Simulation summary

Formula; System; Functional; Remark; C 1s BE shift (reference: C attached to C and 2 O in AcOH vapor) [eV]; Initial-state C 1s binding energy shift with respect to C bound to 2 O and another C in gaseous AcOH [eV]; Final-state contribution to the C 1s core-level shift relative to C bonded to 2 O and C in gas-phase AcOH [eV]
α-cristobalite SiO2(101) with 2.4 OSiMe3 and 2.4 OH per nm²; "C atom (in C2H4O2; bonded to 2 O and C, and to C of the surface) of reacted acetic acid (turned into C3H7O2 (with CH3 from the slab, on Si)), coverage 0.61 per nm²"; r2SCAN ΔSCF on r2SCAN+rVV10 geometries; "not checked against measurements; one of several forms of this termination; other products may be lower"; -2.19; -0.52; -1.67